Computed values

Calculations on Mn6RhGa (P4/mmm) with r²SCAN yield a volume of 14.3 Å³ per atom.
Calculations on NaMn2O4 (P-1) with r2SCAN+U yield a calculated least direct gap of 1.19 eV.
Calculations on LiAlH4 (P21/c) with r²SCAN yield a calculated band gap of 4.18 eV.
Calculations on lithium phosphorodifluoridate (Cmcm) with r2SCAN+rVV10 yield a bulk modulus of 40 GPa.
With GGA-PBE, we obtain for MnOs (P6$_3$/mmc) a volume of 13.2 Å³ per atom.
With HSE, we obtain for LaIF$_2$ (R$\bar{3}$m) a calculated band gap of 4.74 eV.
With HSE, we obtain for Rb2O2 (P63/mmc) a calculated least direct gap of 4.18 eV.
With r²SCAN, we obtain for CuCo2Mn3O8 (P-1) a largest atomic moment of 3.27 μB, a magnetisation of 0.32 T, a size of the spin polarisation at Fermi level of 100 % and a lead of parallel spins over the best other order of -92 meV per magnetic atom.